Calculations on the gas-phase reaction Hf(MeCp)2(CH3)2 + Si(O)(OSiH3)2 → Hf(OSi(CH3)(OSiH3)2)(MeCp)2(CH3) (second reactant: a molecular model of a silanone, which is an Si=O; surface modeled: silica) with ωB97X-D3(BJ) yield a Hirshfeld partial charge on Hf in the reaction product of 0.58 e and a reaction-centre Si charge in the product by Hirshfeld partitioning of 0.53 e. Calculations on the gas-phase reaction HfCpCl3 + cyclo[OSiH2OSiH2OSiH2OSiH2] → Hf(OSiH2OSiH2OSiH2OSiH2(cyclo[CHCHCHCHCH]))Cl3 (second reactant: a molecular model of a siloxane ring of four Si; surface modeled: silica) with ωB97X-D3(BJ) (remark: the new group bends back onto the metal, which a surface may not allow) yield a Hirshfeld partial charge on Hf in the reaction product of 0.68 e and a reaction-centre Si charge in the product by Hirshfeld partitioning of 0.39 e.